First-principles data

1. clean (0001) facet of Ru, tetrakis(dimethylamido)hafnium adsorbed on a full inhibitor layer of N,N-dimethylaniline (bound by PhNMe2 → C8H10N* + ½ H2; 1.9 per nm²), less one molecule per cell,, 1.57 nm² surface unit cell: rev-vdW-DF2//r²SCAN+rVV10 (remark: not checked against measurements) molecular adsorption energy (negative if bound) -1.85 eV
2. non-crystalline Si₃N₄ with 4.3 surface NH₂ and 4.3 surface NH per square nanometer, tetrakis(dimethylamido)hafnium adsorbed on a full inhibitor layer of methanesulfonic acid (bound by MeSO3H + NH2* → CH3SO3* + NH3; 3.4 per nm²), less one molecule per cell,, 1.16 nm² surface unit cell: r²SCAN+rVV10 (remark: not checked against measurements; one patch of a glass that a learned potential made; the slab has a lower form) molecular adsorption energy (negative if bound) -1.01 eV
3. amorphous SiO2 with 4.1 OH per nm², tetrakis(dimethylamido)hafnium adsorbed on a full inhibitor layer of bis(dimethylamino)dimethylsilane (bound by SiMe2(NMe2)2 + H* → SiC4H12N* + C2H7N; 2.1 per nm²), 1.45 nm² cell: r²SCAN+rVV10 (remark: not checked against measurements; one patch of a glass that a learned potential made; the slab has a lower form) molecular adsorption energy (negative if bound) -0.72 eV
4. bare W(110), Mo(CO)6 adsorbed on a full inhibitor layer of hexanethiol (bound by HexSH → C6H13S* + ½ H2; 6.1 per nm²), 1.48 nm² cell: rev-vdW-DF2//r²SCAN+rVV10 (remark: not checked against measurements) molecular adsorption energy (negative if bound) -0.19 eV
5. bare TiN(100), MoO2Cl2 adsorbed on a full inhibitor layer of hexamethyldisilazane (bound by SiMe3(NHSiMe3) → Si2C6H18N* + ½ H2; 1.7 per nm²), 1.78 nm² cell: r²SCAN+rVV10 (remark: not checked against measurements; its electronic state is in doubt) molecular adsorption energy (negative if bound) -3.69 eV